Calculated properties

Formula, Symmetry, System, Method, Isotropic ¹¹B hyperfine coupling a [MHz], Axial ¹¹B hyperfine coupling b (A∥ = a + 2b) [MHz], Quadrupole coupling eQVzz/h of ¹¹B [MHz], Net spin on the atom (in its Voronoi cell) [electrons]
h-BN, P63/mmc, "C on B's site next to C on N's site, at the measured lattice, charge -1, spin 1/2, about C2v symmetry, nucleus: B with 3 N at 1.44 to 1.46 Å, 2.49 Å from the atom with the most spin, mean of 2 alike", DD-PBE0 on HSE06 geometries, 2.60, 1.74, 3.41, 0.031